Computed values

the gas-phase dissociation ZnEt(iPr) → Zn(iPr) + C2H5 was studied in B2GP-PLYP-D3(BJ)//ωB97X-D3(BJ) (remark: not checked against measurements), where its BDE at 0 K equals 2.66 eV. Within B2GP-PLYP-D3(BJ)//ωB97X-D3(BJ), the SbCl + H channel of gas-phase SbHCl dissociation (remark: not checked against measurements) is found to have a BDE at 0 K of 2.43 eV. the gas-phase dissociation AlEt2Cl → AlEtCl + C2H5 was studied in r2SCAN-D4//ωB97X-D3(BJ) (remark: not checked against measurements), where its BDE at 0 K equals 2.95 eV. Within PBE0-D3(BJ)//ωB97X-D3(BJ), the WH + Cl channel of gas-phase WHCl dissociation (remark: not checked against measurements) is found to have a BDE at 0 K of 4.32 eV. Within CCSD(T)//ωB97X-D3(BJ), cleavage of the InH3–AsH3 bond in gas-phase InH3(AsH3) (remark: not checked against measurements) is found to have a BDE at 0 K of 0.30 eV. Within CCSD(T)//ωB97X-D3(BJ), the gas-phase dissociation BuPO3H2 → CH3CHCH2CH2P(O)(OH)2 + H (parent molecule: butylphosphonic acid) (remark: not checked against measurements) is found to have a BDE at 0 K of 4.20 eV. Within B2GP-PLYP-D3(BJ)//ωB97X-D3(BJ), the SiF3 + F channel of gas-phase SiF4 dissociation (remark: not checked against measurements) is found to have a BDE at 0 K of 6.95 eV. Within r2SCAN-D4//ωB97X-D3(BJ), the SbOF + F channel of gas-phase SbOF2 dissociation (remark: not checked against measurements) is found to have a BDE at 0 K of 3.13 eV. the gas-phase dissociation SnMe3(CF3) → SnMe3 + CF3 was studied in r2SCAN-D4//ωB97X-D3(BJ) (remark: not checked against measurements), where its BDE at 0 K equals 2.79 eV. Within B2GP-PLYP-D3(BJ)//ωB97X-D3(BJ), cleavage of the Re(OH)2–OH bond in gas-phase Re(OH)3 (remark: not checked against measurements; includes a large, rough spin-orbit shift; a ground state's spin is unsure) is found to have a BDE at 0 K of 4.13 eV. Within ωB97M-V//ωB97X-D3(BJ), cleavage of the RhH(PF3)2–PF3 bond in gas-phase RhH(PF3)3 (remark: not checked against measurements) is found to have a BDE at 0 K of 1.66 eV. Within ωB97M-V//ωB97X-D3(BJ), the gas-phase dissociation HNEt2 → CH3CH2NHCH2CH2 + H (parent molecule: diethylamine) (remark: not checked against measurements) is found to have a BDE at 0 K of 4.30 eV. Within ωB97M-V//ωB97X-D3(BJ), the ZrCl2(OCH2CF3) + Cl channel of gas-phase ZrCl3(OCH2CF3) dissociation (remark: not checked against measurements) is found to have a BDE at 0 K of 4.94 eV. Within r2SCAN-D4//ωB97X-D3(BJ), the GeI3 + Cl channel of gas-phase GeClI3 dissociation (remark: not checked against measurements) is found to have a BDE at 0 K of 3.39 eV. Within PBE0-D3(BJ)//ωB97X-D3(BJ), the gas-phase dissociation HfCl3(Me-amd) → HfCl2(Me-amd) + Cl (Me-amd: N,N'-dimethylacetamidinato) (remark: not checked against measurements) is found to have a BDE at 0 K of 5.15 eV. Within ωB97M-V//ωB97X-D3(BJ), the gas-phase dissociation CoI → Co + I (remark: not checked against measurements; includes a large, rough spin-orbit shift) is found to have a BDE at 0 K of 2.93 eV.